1. wet-chemical oxidation of silicon by an aqueous HCl/H<sub>2</sub>O<sub>2</sub> mixture as modeled at the Si-Si bond of the SiH(SiH<sub>3</sub>)<sub>2</sub>-SiH<sub>3</sub> cluster, concerted oxidation pathway, 3 extra explicit waters, 1 mol L⁻¹ pre-associated etchant: ωB97M-V/C-PCM//B3LYP-D4 (remark: this method missed its lab check) Gibbs free energy of the reactant complex relative to the separated reactants at 25 °C 39.1 kJ/mol, Gibbs energy of the transition state relative to the separated reactants (2 Si-O bonds form, Si-Si breaks, O-O breaks and H transfer, 25 °C) 142.0 kJ/mol, G(product complex) − G(separated reactants) at 25 °C -458.7 kJ/mol
2. diamond cubic silicon (Fd-3m), substitutional Ta, charge 0, spin 1/2, about D2d symmetry, nucleus: Si with 4 Si at 2.35 to 2.36 Å, 3.9 Å from the atom with the most spin, mean of 8 alike: r²SCAN on HSE06 geometries net unpaired spin inside the atomic Voronoi polyhedron 0.014 electrons
3. ligand-exchange pathway from ZrF<sub>4</sub> + SiH<sub>2</sub>Cl<sub>2</sub> to ZrClF<sub>3</sub> + SiH<sub>2</sub>ClF in the gas phase: ωB97M-V//ωB97X-D3(BJ) (remark: not checked against measurements) 298 K reaction enthalpy -20.6 kJ/mol, Gibbs free energy change for the reaction at 100 °C and 1 bar -26.6 kJ/mol, Gibbs free energy change for the reaction at 200 °C and 1 bar -28.1 kJ/mol, Gibbs free energy change for the reaction at 300 °C and 1 bar -29.5 kJ/mol, Gibbs free energy change for the reaction at 400 °C and 1 bar -30.8 kJ/mol
4. a-TiO<sub>2</sub> with an OH site density of 4.1 sites/nm², MoO2Cl2 adsorbed on a full inhibitor layer of (dimethylamino)trimethylsilane (bound by SiMe3(NMe2) + H* → SiC3H9* + C2H7N; 3.4 per nm²), cell footprint 1.46 nm², gas pressure set to 10 Pa: transition-state theory on rev-vdW-DF2//r²SCAN+rVV10 (remark: not checked against measurements; one patch of a glass that a learned potential made; with estimated vibrations) log10 θ<sub>eq</sub> of the intact molecule at 400 °C, neglecting reactions -10.3
5. gas-phase reaction VH4 → VH3 + H: a collision-limit estimate on PBE0-D3(BJ) (remark: not checked against measurements) upper limit of log10 k∞ (k∞ in s⁻¹) at 200 °C -0.8, upper limit of log10 k∞ (k∞ in s⁻¹) at 300 °C 2.2, upper limit of log10 k∞ (k∞ in s⁻¹) at 400 °C 4.3
6. near-interface oxygen vacancy in a-Al<sub>2</sub>O<sub>3</sub>/a-In<sub>3</sub>GaZn<sub>2</sub>O<sub>8</sub>, 1.4 Å into the amorphous Al2O3 from interface 2, total charge 0, reaction: the O vacancy + H2 → 2 H on its cations: r²SCAN + harmonic transition-state theory (remark: one path at one site in one model; only H's modes are counted; no tunnelling; not checked against measurements) k<sub>H</sub>/k<sub>D</sub> for the reverse reaction at 125 °C 2.2, k<sub>H</sub>/k<sub>D</sub> for the reverse reaction at 400 °C 1.7
7. decomposition of chemisorbed or physisorbed AlF<sub>2</sub> to surface-bound AlF and F on Al/Ir-terminated IrAl(110): harmonic transition-state theory on r²SCAN+rVV10//rev-vdW-DF2 (remark: the same calculation in rev-vdW-DF2 missed its lab check on barriers) log10 of the forward rate constant in s⁻¹ at 200 °C 1.1, log10 of the forward rate constant in s⁻¹ at 300 °C 3.2, log10 of the forward rate constant in s⁻¹ at 400 °C 4.7, base-10 logarithm of the per-site reverse rate constant in s⁻¹ at 300 °C and unit coverages 10.7
8. Mo(110) (clean surface), reaction benzotriazole → C6H5N3* (with its ring open), cell footprint 1.12 nm², gas pressure set to 10 Pa: transition-state theory on rev-vdW-DF2//r²SCAN+rVV10 (remark: this method missed its lab check on sticking probabilities) Arrhenius activation energy at 250 °C, relative to the adsorbed state 0.10 eV, log10 of the first-order rate constant for reaction of the adsorbed species, in s⁻¹, at 250 °C 12.3, base-10 logarithm of the reverse rate coefficient in s⁻¹ at 250 °C 3.7, log10 of the reactive sticking probability at 250 °C 0.0
9. reaction of HF<sub>2</sub>⁻ with GeH(GeH<sub>3</sub>)<sub>2</sub>-H (a germanium cluster model) in water that breaks the Ge–H bond, no further explicit waters, etchant at 1 mol/L, direct path with no adduct: B3LYP-D4/C-PCM (remark: this method missed its lab check; with so few waters the separated reactants lie too high, so the etchant seems too reactive; ωB97M-V's barriers for Ge and SiGe are far above those from measured etch rates) Gibbs free energy increase at 25 °C between the two points that define the ωB97M-V barrier 126.0 kJ/mol
10. the reaction NiCp2* → Ni(cyclo[CCHCHCHCH])(Cp)* + H* on Ni/Si-terminated NiSi(111) precovered with 1.3 (Cp) per nm², 1.54 nm² cell: RPBE//rev-vdW-DF2 activation energy from the adsorbed reactant 0.93 eV, transition-state destabilisation relative to the clean surface, both energies referenced to the gas (positive = less stable) 0.16 eV
11. gaseous SnF(NH2)2⁺, singlet, cation of: diamidofluorotin: ωB97X-D3(BJ) Sn–F separation 1.868 angstrom, centre-to-ligand Sn–N distance 1.916 angstrom, ∠F–Sn–N 113 deg, N-Sn-N bond angle 134 deg
12. Al<sub>2</sub>O<sub>3</sub> (amorphous, 7.2 surface OH per nm²), Br atom (no bond to the surface; accepting 3 H bonds from O) of reacted HBr (split into Br (with no bond to the surface) and H (on O)), 0.90 nm⁻² coverage: HSE06 ΔSCF on r²SCAN+rVV10 geometries (remark: not checked against measurements; one small patch, and a learned potential made the glass; the surface is metastable, as it has a lower form; other products may be lower) ΔBE(Br 3d5/2) vs. Br bonded to H in HBr(g) -3.89 eV